Computed values

formula	system	theory	remark	result
amorphous-phase Ga<sub>2</sub>O<sub>3</sub>	Ga atom (with a share of the trapped electrons; neighbours O at 1.91, 1.95 and 2.01 Å; nearest metal Ga at 2.45 Å; 1.63 Å from the defect) at an O vacancy with one H 2.5 Å away (charge -1; as H on metal; the missing O was bonded to 3 Ga; the metals nearest to the vacant site are Ga at 1.1 Å, Ga at 1.6 Å, Ga at 2.5 Å, Ga at 3.1 Å and Ga at 3.4 Å)	r2SCAN ΔSCF	not checked against measurements; a learned potential made the glass; metals trap two of the electrons; without the cell's charged background, about 0.2 eV higher per unit of positive charge	ΔE<sub>B</sub>(Ga 2p) with respect to the pristine-film Ga average -0.02 eV
amorphous oxide with a metal composition of In:Ga:Zn = 1:2:1	Ga atom (neighbours O at 1.87, 1.87, 1.89, 2.01 and 2.16 Å; nearest metal Zn at 2.83 Å; 2.48 Å from the defect) at an O vacancy (charge +2; the missing O was bonded to 2 Ga and 1 Zn; nearest metals Ga at 2.5 Å, Zn at 2.7 Å, Ga at 2.7 Å, Ga at 2.9 Å and Ga at 3.1 Å)	HSE06 ΔSCF on r2SCAN geometries	not checked against measurements; a learned potential made the glass; without the cell's charged background, about 0.2 eV higher per unit of positive charge	ΔE<sub>B</sub>(Ga 2p) with respect to the pristine-film Ga average 0.82 eV
amorphous GaZnO_x (Ga/Zn = 2/1)	Ga atom (neighbours O at 1.82, 1.85, 1.86 and 1.86 Å; nearest metal Ga at 2.94 Å; 3.04 Å from the defect) at interstitial H (charge +1; as a hydroxyl; nearest metals Zn at 2.4 Å, Zn at 2.5 Å, Ga at 2.6 Å, Zn at 2.7 Å and Ga at 3.0 Å)	r2SCAN ΔSCF	not checked against measurements; a learned potential made the glass; includes a lasting rearrangement of the glass; without the cell's charged background, about 0.2 eV higher per unit of positive charge	ΔE<sub>B</sub>(Ga 2p) with respect to the pristine-film Ga average -0.22 eV
amorphous oxide with a metal composition of In:Ga:Zn = 3:2:1	Ga atom (neighbours O at 1.83, 1.85, 1.85 and 1.88 Å; nearest metal In at 3.28 Å), defect-free, quenched sample 5	LAK ΔSCF on r2SCAN geometries	not checked against measurements; a learned potential made the glass	ΔE<sub>B</sub>(Ga 2p) with respect to the pristine-film Ga average 0.01 eV
amorphous InGaO_x (In/Ga = 3/1)	nearest metal to an H on metal at an O vacancy holding one H (charge -1; with two electrons trapped on metals)	LAK ΔSCF on r2SCAN geometries	not checked against measurements; a learned potential made the glass; without the cell's charged background, about 0.2 eV higher per unit of positive charge; most sites may ionize in a larger cell; some sites aren't minima in HSE06; some sites include a lasting rearrangement of the glass; most sites are probably less stable than at charge +1	ΔE<sub>B</sub>(Ga 2p) relative to the Ga average in the defect-free film (mean of 7 sites where the atom is Ga) -0.04 eV; lowest Ga 2p binding energy shift among 7 Ga sites with respect to the Ga average in the defect-free film -0.23 eV; highest Ga 2p core-level shift among 7 Ga sites, relative to the mean Ga 2p binding energy of the defect-free film 0.23 eV
amorphous InGaO_x (In/Ga = 1/5)	Ga atom (neighbours O at 1.81, 1.82, 1.86 and 1.92 Å; nearest metal Ga at 2.76 Å; 2.17 Å from the defect) at an O vacancy (charge +2; the missing O was bonded to 1 In and 2 Ga; nearest metals Ga at 2.2 Å, In at 2.3 Å, Ga at 2.7 Å, Ga at 2.9 Å and Ga at 3.3 Å)	r2SCAN ΔSCF	not checked against measurements; a learned potential made the glass; without the cell's charged background, about 0.2 eV higher per unit of positive charge	ΔE<sub>B</sub>(Ga 2p) with respect to the pristine-film Ga average 0.55 eV
Si3N4 on the polar faces of GaN	Ga atom (bonded to 3 N at 1.94 to 1.97 Å; 1.9 Å from the defect's centre; 4.0 Å into the GaN from the interface at the N face (000-1) of GaN) at an N vacancy (charge +1; 3.3 Å into the GaN from the interface at the N face (000-1) of GaN) in a stack	r2SCAN ΔSCF on HSE06 geometries	atoms' shifts narrowly missed their lab check; one small model of the interface	Ga 2p core-level shift relative to the same atom in the defect-free structure 0.32 eV
amorphous oxide with a metal composition of In:Ga:Zn = 1:1:4	Ga atom (neighbours O at 1.83, 1.85 and 1.87 Å; H at 1.63 Å; nearest metal Zn at 2.97 Å; 1.63 Å from the defect) at an O vacancy holding two H (charge 0; as two H on metals; the missing O was bonded to 1 In, 1 Ga and 2 Zn; nearest metals Ga at 1.8 Å, Zn at 2.1 Å, In at 2.4 Å, Zn at 2.6 Å and Ga at 3.3 Å)	r2SCAN ΔSCF	not checked against measurements; a learned potential made the glass	ΔE<sub>B</sub>(Ga 2p) with respect to the pristine-film Ga average 0.32 eV